DFT results

wolfram, isolated Pd solute atom; r2SCAN meta-GGA; enthalpy of solution of Pd substituting for W 1.49 eV; enthalpy of solution of Pd substituting for W at the solubility limit 1.61 eV; Pd_W defect relaxation volume ΔV_rel -0.6 Å3; binding energy E_bind of the Pd–vacancy pair (Pd on the W sublattice) 0.63 eV